{"formula": "Ir in place of one Si atom in the top plane of the Si-terminated C49-TiSi2(021) surface", "case": "axes a < c < b", "xc": "rev-vdW-DF2", "remark": "this method missed its lab check on pure metals; the real surface would probably be partly covered by its own adatoms", "Ir_Si defect formation energy with chemical potentials from solid Ir and solid Si [eV]": 0.85, "ΔE_seg (this site minus the equivalent site at 5.4 Å depth) [eV]": -0.13}
{"formula": "single niobium solute atom on a substitutional site 3.0 Å below the (100) surface of molybdenum", "xc": "RPBE on rescaled rev-vdW-DF2 geometries", "remark": "the same calculation in rev-vdW-DF2 missed its lab check on pure metals", "Nb_Mo defect formation energy with chemical potentials from solid Nb and solid Mo [eV]": -0.37, "ΔE_seg (this site minus the equivalent site at 4.6 Å depth) [eV]": -0.16}
{"formula": "Co/Si-terminated CoSi2(110) with one Co atom 3.8 Å below the surface replaced by Zr", "case": "Zr relaxes off the site", "xc": "r²SCAN+rVV10 on rescaled rev-vdW-DF2 geometries", "remark": "the same calculation in rev-vdW-DF2 missed its lab check on pure metals", "energy to replace one cobalt atom with zirconium, using solid zirconium and ferromagnetic solid cobalt as reservoirs [eV]": 2.05}
{"formula": "one rhodium atom incorporated on the titanium sublattice of TiSi at 0.4 Å below the Si/Ti-terminated (210) face", "case": "axes b < c < a", "xc": "r²SCAN+rVV10 on rescaled rev-vdW-DF2 geometries", "remark": "the same calculation in rev-vdW-DF2 missed its lab check on pure metals", "Rh_Ti defect formation energy with chemical potentials from solid Rh and solid Ti [eV]": -0.02, "ΔE_seg (this site minus the equivalent site at 5.1 Å depth) [eV]": -1.32}
{"formula": "substitutional Pd replacing one Ti atom at a depth of 4.2 Å beneath the TiN(100) surface", "xc": "r²SCAN+rVV10 on rescaled rev-vdW-DF2 geometries", "remark": "the same calculation in rev-vdW-DF2 missed its lab check on pure metals", "Pd_Ti defect formation energy with chemical potentials from solid Pd and solid Ti [eV]": 6.28}